{"compound": "amorphous GeSe2", "system": "one He atom, at one cell's bottleneck, centred 2.58 Å from the nearest atom of the undisturbed glass, closest contact He to Se 2.72 Å", "method": "r2SCAN on r2SCAN+rVV10 geometries", "remark": "not checked against measurements; a learned potential made the glass", "barrier to permeation (highest point of the easiest path through the glass, relative to the free gas) [eV]": 0.32, "barrier to diffusion (highest point of the easiest path through the glass, relative to the lowest site) [eV]": 0.31}
{"compound": "a-ZrSiO4", "system": "one Ar atom, at one cell's bottleneck, in a ring of 3 Zr, 3 Si and 6 O atoms, centred 0.77 Å from the nearest atom of the undisturbed glass, closest contact Ar to O 2.54 Å", "method": "r2SCAN+rVV10", "remark": "not checked against measurements; a learned potential made the glass; bonds of the glass change", "barrier to permeation (highest point of the easiest path through the glass, relative to the free gas) [eV]": 3.90, "barrier to diffusion (highest point of the easiest path through the glass, relative to the lowest site) [eV]": 3.44, "zero-point correction to the barrier to permeation [eV]": 0.03}
{"compound": "a-Hf2Si2O5N2", "system": "one Ar atom, at one cell's bottleneck, in a ring of 2 Hf, 4 Si, 2 N and 4 O atoms, centred 1.83 Å from the nearest atom of the undisturbed glass, closest contact Ar to O 2.43 Å", "method": "r2SCAN+rVV10", "remark": "not checked against measurements; a learned potential made the glass", "barrier to permeation (highest point of the easiest path through the glass, relative to the free gas) [eV]": 2.96, "barrier to diffusion (highest point of the easiest path through the glass, relative to the lowest site) [eV]": 2.89, "zero-point correction to the barrier to permeation [eV]": 0.04}
{"compound": "a-GeS2", "system": "one CO2 molecule", "method": "rev-vdW-DF2 on r2SCAN+rVV10 geometries", "remark": "not checked against measurements; a learned potential made the glass; in some cells the barrier is only a lower bound for its path", "barrier to permeation (highest point of the easiest path through the glass, relative to the free gas, median over 5 cells) [eV]": 0.38}
{"compound": "a-La2Si2O7", "system": "one Ne atom, at one cell's bottleneck, centred 1.87 Å from the nearest atom of the undisturbed glass, closest contact Ne to O 2.37 Å", "method": "r2SCAN on r2SCAN+rVV10 geometries", "remark": "not checked against measurements; a learned potential made the glass; bonds of the glass change; the gas only turns or shifts at the saddle; the top is approximate, as no saddle converged", "barrier to permeation (highest point of the easiest path through the glass, relative to the free gas) [eV]": 1.52}
{"compound": "a-InGaZnO4", "system": "one Kr atom, at one cell's bottleneck, in a ring of 3 Ga, 2 In, 1 Zn and 6 O atoms, centred 0.95 Å from the nearest atom of the undisturbed glass, closest contact Kr to Zn 2.45 Å", "method": "PBE0-D3(BJ) on r2SCAN+rVV10 geometries", "remark": "not checked against measurements; a learned potential made the glass; bonds of the glass change; one of the path's saddles is unconfirmed, so the barrier may be too low; a lower path may be missing", "barrier to permeation (highest point of the easiest path through the glass, relative to the free gas) [eV]": 4.22}
{"compound": "a-Na2Si2O5", "system": "one He atom, at one cell's bottleneck, in a ring of 1 Na, 5 Si and 6 O atoms, centred 1.51 Å from the nearest atom of the undisturbed glass, closest contact He to Na 2.01 Å", "method": "r2SCAN on r2SCAN+rVV10 geometries", "remark": "not checked against measurements; a learned potential made the glass; the top is approximate, as no saddle converged", "barrier to permeation (highest point of the easiest path through the glass, relative to the free gas) [eV]": 0.68, "barrier to diffusion (highest point of the easiest path through the glass, relative to the lowest site) [eV]": 0.62}
{"compound": "a-Zr2Al2O7", "system": "one Ar atom, at one cell's bottleneck, in a ring of 4 Al, 1 Zr and 5 O atoms, centred 2.17 Å from the nearest atom of the undisturbed glass, closest contact Ar to O 2.39 Å", "method": "r2SCAN+rVV10", "remark": "not checked against measurements; a learned potential made the glass; bonds of the glass change; a lower path may be missing", "barrier to permeation (highest point of the easiest path through the glass, relative to the free gas) [eV]": 5.25, "barrier to diffusion (highest point of the easiest path through the glass, relative to the lowest site) [eV]": 4.17, "zero-point correction to the barrier to permeation [eV]": 0.04}
{"compound": "a-MgAl2O4", "system": "one He atom, at one cell's bottleneck, in a ring of 2 Al, 2 Mg and 4 O atoms, centred 1.87 Å from the nearest atom of the undisturbed glass, closest contact He to Al 2.05 Å", "method": "PBE0-D3(BJ) on r2SCAN+rVV10 geometries", "remark": "not checked against measurements; a learned potential made the glass", "barrier to permeation (highest point of the easiest path through the glass, relative to the free gas) [eV]": 1.20, "barrier to diffusion (highest point of the easiest path through the glass, relative to the lowest site) [eV]": 1.15}
{"compound": "a-TiSi2O6", "system": "one Xe atom, at one cell's bottleneck, in a ring of 4 Ti, 4 Si and 8 O atoms, centred 1.75 Å from the nearest atom of the undisturbed glass, closest contact Xe to O 2.91 Å", "method": "PBE0-D3(BJ) on r2SCAN+rVV10 geometries", "remark": "not checked against measurements; a learned potential made the glass; bonds of the glass change", "barrier to permeation (highest point of the easiest path through the glass, relative to the free gas) [eV]": 2.67, "barrier to diffusion (highest point of the easiest path through the glass, relative to the lowest site) [eV]": 2.93}
{"compound": "a-MgSiO3", "system": "one Ne atom, at one cell's bottleneck, in a ring of 3 Mg, 3 Si and 6 O atoms, centred 1.6 Å from the nearest atom of the undisturbed glass, closest contact Ne to Mg 2.13 Å", "method": "rev-vdW-DF2 on r2SCAN+rVV10 geometries", "remark": "not checked against measurements; a learned potential made the glass", "barrier to permeation (highest point of the easiest path through the glass, relative to the free gas) [eV]": 2.16, "barrier to diffusion (highest point of the easiest path through the glass, relative to the lowest site) [eV]": 2.10}
{"compound": "amorphous Y2Si2O7", "system": "one Kr atom, at one cell's bottleneck, in a ring of 2 Y, 5 Si and 7 O atoms, centred 1.41 Å from the nearest atom of the undisturbed glass, closest contact Kr to O 2.57 Å", "method": "r2SCAN+rVV10", "remark": "not checked against measurements; a learned potential made the glass; bonds of the glass change; a lower path may be missing", "barrier to permeation (highest point of the easiest path through the glass, relative to the free gas) [eV]": 3.96, "barrier to diffusion (highest point of the easiest path through the glass, relative to the lowest site) [eV]": 3.13, "zero-point correction to the barrier to permeation [eV]": 0.02}
{"compound": "BSG oxide with a 4:15 B-to-Si atomic ratio (simulation cell Si30B8O72)", "system": "one N2 molecule", "method": "r2SCAN+rVV10", "remark": "not checked against measurements; the glass is a bond-switching model", "barrier to permeation (highest point of the easiest path through the glass, relative to the free gas, median over 5 cells) [eV]": 0.70, "barrier to permeation with zero-point energy (highest point of the easiest path through the glass, relative to the free gas, median over 5 cells) [eV]": 0.74, "barrier to diffusion (highest point of the easiest path through the glass, relative to the lowest site, median over 5 cells) [eV]": 1.00, "barrier to diffusion with zero-point energy (highest point of the easiest path through the glass, relative to the lowest site, median over 5 cells) [eV]": 1.02}
{"compound": "a-SiO_x with x = 1.5 (simulation cell: Si44O66)", "system": "one He atom, at one cell's bottleneck, in a ring of 10 Si and 9 O atoms, centred 2.55 Å from the nearest atom of the undisturbed glass, closest contact He to O 2.58 Å", "method": "r2SCAN on r2SCAN+rVV10 geometries", "remark": "not checked against measurements; the glass is a bond-switching model", "barrier to permeation (highest point of the easiest path through the glass, relative to the free gas) [eV]": 0.07, "barrier to diffusion (highest point of the easiest path through the glass, relative to the lowest site) [eV]": 0.07}
{"compound": "a-Sc2O3", "system": "one Ne atom, at one cell's bottleneck, in a ring of 5 Sc and 5 O atoms, centred 1.52 Å from the nearest atom of the undisturbed glass, closest contact Ne to Sc 2.18 Å", "method": "r2SCAN+rVV10", "remark": "not checked against measurements; a learned potential made the glass; bonds of the glass change; one of the path's saddles is unconfirmed, so the barrier may be too low; a lower path may be missing", "barrier to permeation (highest point of the easiest path through the glass, relative to the free gas) [eV]": 2.64, "barrier to diffusion (highest point of the easiest path through the glass, relative to the lowest site) [eV]": 2.36, "zero-point correction to the barrier to permeation [eV]": 0.05}
{"compound": "a-GeSe", "system": "one Ar atom", "method": "r2SCAN+rVV10", "remark": "not checked against measurements; a learned potential made the glass; in some cells the top is approximate, as no saddle converged, or what the saddle joins is unconfirmed, or the barrier is only a lower bound for its path, or a lower path may be missing", "barrier to permeation (highest point of the easiest path through the glass, relative to the free gas, median over 5 cells) [eV]": 1.53, "barrier to permeation with zero-point energy (highest point of the easiest path through the glass, relative to the free gas, median over 5 cells) [eV]": 1.56, "barrier to diffusion (highest point of the easiest path through the glass, relative to the lowest site, median over 5 cells) [eV]": 1.53, "barrier to diffusion with zero-point energy (highest point of the easiest path through the glass, relative to the lowest site, median over 5 cells) [eV]": 1.52}
{"compound": "a-CaMgSi2O6", "system": "one H2 molecule, at one cell's bottleneck, in a ring of 1 Ca, 2 Mg, 2 Si and 5 O atoms, centred 1.73 Å from the nearest atom of the undisturbed glass, closest contact H to O 1.81 Å", "method": "r2SCAN+rVV10", "remark": "not checked against measurements; a learned potential made the glass", "barrier to permeation (highest point of the easiest path through the glass, relative to the free gas) [eV]": 1.38, "barrier to diffusion (highest point of the easiest path through the glass, relative to the lowest site) [eV]": 1.38, "zero-point correction to the barrier to permeation [eV]": 0.21}
{"compound": "organosilicate glass (SiCOH) with CH3/Si = 1 (Si22C22O33H66 model)", "system": "one Cl2 molecule, at one cell's bottleneck, centred 1.17 Å from the nearest atom of the undisturbed glass, closest contact Cl to H 2.51 Å", "method": "PBE0-D3(BJ) on r2SCAN+rVV10 geometries", "remark": "not checked against measurements; the glass is a bond-switching model; for the intact gas, which may also react with the glass; one of the path's saddles is unconfirmed, so the barrier may be too low; the top is approximate, as no saddle converged", "barrier to permeation (highest point of the easiest path through the glass, relative to the free gas) [eV]": 0.51, "barrier to diffusion (highest point of the easiest path through the glass, relative to the lowest site) [eV]": 0.91}
{"compound": "a-Al3O3N", "system": "one triplet O2 molecule, at one cell's bottleneck, centred 1.4 Å from the nearest atom of the undisturbed glass, closest contact O to Al 2.03 Å", "method": "r2SCAN on r2SCAN+rVV10 geometries", "remark": "not checked against measurements; a learned potential made the glass; bonds of the glass change; the search can miss sites where the gas takes an electron or reacts; for the intact gas, which may also react with the glass; the gas reacts beyond the saddle; the gas is partly an ion, which semilocal DFT favours; some of the gas's spin passes to the glass", "barrier to permeation (highest point of the easiest path through the glass, relative to the free gas) [eV]": 4.50}
{"compound": "a-Al2SiO5", "system": "one Ne atom, at one cell's bottleneck, in a ring of 2 Al, 3 Si and 5 O atoms, centred 1.62 Å from the nearest atom of the undisturbed glass, closest contact Ne to O 2.20 Å", "method": "r2SCAN+rVV10", "remark": "not checked against measurements; a learned potential made the glass", "barrier to permeation (highest point of the easiest path through the glass, relative to the free gas) [eV]": 1.63, "barrier to diffusion (highest point of the easiest path through the glass, relative to the lowest site) [eV]": 1.62, "zero-point correction to the barrier to permeation [eV]": 0.04}
{"compound": "a-GeO2", "system": "one triplet O2 molecule, at one cell's bottleneck, in a ring of 8 Ge and 8 O atoms, centred 1.44 Å from the nearest atom of the undisturbed glass, closest contact O to O 2.57 Å", "method": "r2SCAN on r2SCAN+rVV10 geometries", "remark": "not checked against measurements; a learned potential made the glass; bonds of the glass change; the search can miss sites where the gas takes an electron or reacts; the barrier is only a lower bound for its path", "barrier to permeation (highest point of the easiest path through the glass, relative to the free gas) [eV]": 1.30, "barrier to diffusion (highest point of the easiest path through the glass, relative to the lowest site) [eV]": 1.42}
{"compound": "a-As2Se3", "system": "one NH3 molecule, at one cell's bottleneck, centred 2.27 Å from the nearest atom of the undisturbed glass, closest contact H to Se 2.64 Å", "method": "rev-vdW-DF2 on r2SCAN+rVV10 geometries", "remark": "not checked against measurements; a learned potential made the glass; a lower path may be missing", "barrier to permeation (highest point of the easiest path through the glass, relative to the free gas) [eV]": 0.21, "barrier to diffusion (highest point of the easiest path through the glass, relative to the lowest site) [eV]": 0.97}
{"compound": "a-SnO2", "system": "one N2 molecule, at one cell's bottleneck, in a ring of 6 Sn and 6 O atoms, centred 1.32 Å from the nearest atom of the undisturbed glass, closest contact N to O 2.26 Å", "method": "r2SCAN+rVV10", "remark": "not checked against measurements; a learned potential made the glass; bonds of the glass change; for the intact gas, which may also react with the glass; a lower path may be missing", "barrier to permeation (highest point of the easiest path through the glass, relative to the free gas) [eV]": 5.31, "barrier to diffusion (highest point of the easiest path through the glass, relative to the lowest site) [eV]": 3.14, "zero-point correction to the barrier to permeation [eV]": 0.07}
{"compound": "amorphous Ta3N5", "system": "one H2 molecule", "method": "rev-vdW-DF2 on r2SCAN+rVV10 geometries", "remark": "not checked against measurements; a learned potential made the glass; for the intact gas, which may also react with the glass; may be too low, as a cell with no path isn't counted", "barrier to permeation (highest point of the easiest path through the glass, relative to the free gas, median over 2 cells) [eV]": 1.79, "barrier to diffusion (highest point of the easiest path through the glass, relative to the lowest site, median over 2 cells) [eV]": 1.76}
{"compound": "amorphous silicon nitride with excess silicon and 13 at.% incorporated H (SiN:H, simulated as Si52N56H16)", "system": "one He atom, at one cell's bottleneck, in a ring of 5 Si and 5 N atoms, centred 1.08 Å from the nearest atom of the undisturbed glass, closest contact He to H 1.72 Å", "method": "PBE0-D3(BJ) on r2SCAN+rVV10 geometries", "remark": "not checked against measurements; the glass is a bond-switching model", "barrier to permeation (highest point of the easiest path through the glass, relative to the free gas) [eV]": 1.62, "barrier to diffusion (highest point of the easiest path through the glass, relative to the lowest site) [eV]": 1.63}
{"compound": "a-Y2O3", "system": "one H2 molecule", "method": "r2SCAN on r2SCAN+rVV10 geometries", "remark": "not checked against measurements; a learned potential made the glass; for the intact gas, which may also react with the glass; in some cells counted from a lower form of the glass, or a lower path may be missing", "barrier to permeation (highest point of the easiest path through the glass, relative to the free gas, median over 5 cells) [eV]": 1.65, "barrier to diffusion (highest point of the easiest path through the glass, relative to the lowest site, median over 5 cells) [eV]": 1.47}
{"compound": "a-Ga2O3", "system": "one Ne atom, at one cell's bottleneck, in a ring of 6 Ga and 6 O atoms, centred 0.73 Å from the nearest atom of the undisturbed glass, closest contact Ne to Ga 2.31 Å", "method": "PBE0-D3(BJ) on r2SCAN+rVV10 geometries", "remark": "not checked against measurements; a learned potential made the glass; bonds of the glass change; the barrier is only a lower bound for its path; one of the path's saddles is unconfirmed, so the barrier may be too low; a lower path may be missing", "barrier to permeation (highest point of the easiest path through the glass, relative to the free gas) [eV]": 3.12, "barrier to diffusion (highest point of the easiest path through the glass, relative to the lowest site) [eV]": 2.84}